Computed values

Calculations on a Ga atom (bonded to 4 O; 2.95 Å from the defect) at interstitial H (charge -1; as H on metal; nearest metals Zn at 1.7 Å, In at 2.2 Å, In at 2.2 Å, Ga at 2.9 Å and In at 3.3 Å) in amorphous InGaZnO4 with a low mass density of 4.75 g cm⁻³ with HSE06 on r2SCAN geometries (remark: such values missed their lab check; a learned potential made the glass; usually not the lowest form at this charge; includes a lasting rearrangement of the glass) yield a quadrupole coupling C_Q of ⁷¹Ga of 16.4 MHz.

With RPBE ΔSCF on r2SCAN+rVV10 geometries, we obtain for a surface Mo atom (bonded to 10 Mo, and to S of the adsorbate; level with the adsorbate-free surface's top heavy atom; one of 2 alike) beside the adsorbed product of the step EtSH → SEt* + H* (EtSH dissociates at a bond to H) on clean Mo(110) (coverage 0.89 per nm²) (remark: its lab check passed, but had no case like this; the product may have lower forms) a core-level Mo 3d5/2 binding energy (from the Fermi level, calibrated to one measured line) of 227.70 eV and a core-level Mo 3d5/2 binding-energy shift (relative to the substrate's own line) of -0.19 eV.

With RPBE ΔSCF on r2SCAN+rVV10 geometries, we obtain for a Cl atom (bonded to Mo, and to Ru of the surface; one of 2 alike) of intact adsorbed MoO2Cl2 on (2×2)-O/Ru(0001) (0.25 ML, hcp hollow) (coverage 0.99 per nm²) (remark: its lab check passed, but had no case like this; at best metastable, as a reacted form is lower) a core-level Cl 2p3/2 binding energy (from the Fermi level, calibrated to one measured line) of 198.41 eV.

With LDA on r2SCAN+rVV10 geometries, we obtain for a w-AlN(0001) capacitor (Al(001) electrodes, shorted, V = 0) (8 cation planes thick, fcc Al strained to fit the film, abrupt single-domain model) (remark: not checked against measurements; an electrode reconstructed) an out-of-plane electric field in the film (negative if it opposes the polarization) of 0.0 MV/cm.

With HSE06-D3//r2SCAN+rVV10, we obtain for SF4 adsorbed on the hydroxylated (0001) surface of α-Al2O3, with 15.3 bridging OH groups per nm² (coverage 0.73 per nm², intact) (remark: not checked against measurements) an adsorption energy (negative if bound) of -0.67 eV.

With r2SCAN+rVV10, we obtain for perovskite CaZrO3 (stress-free, space group Pnma, pseudocubic axes a ≤ b ≤ c) (remark: not checked against measurements; from finite fields, so perhaps 2-3% low) an optical permittivity along a of 4.21, an optical permittivity along b of 4.30 and an optical permittivity along c of 4.30.

With DFT (r2SCAN), we obtain for one H atom captured by the Ta monovacancy in tantalum nitride (#189) (the lowest of the inequivalent Ta sites, H next to 3 Ta and 6 N) a Bader charge of H of -0.45 e and a Bader volume of H of 4.7 Å³.

Calculations on an O atom (bonded to 2 In and 2 Zn at 1.93 to 2.24 Å) in amorphous multicomponent oxide with In, Ga and Zn cations in a mole ratio of 5:1:3 (defect-free, quenched sample 3) with LAK on r2SCAN geometries (remark: such values missed their lab check; a learned potential made the glass) yield a quadrupole coupling C_Q of ¹⁷O of -2.68 MHz.